Simulation summary

Within DFT-PBEsol, Tl₃CeF₆ (space group Fm-3m) (pressurized to 2 GPa) is found to have a cell volume per atom of 21.3 Å3/atom.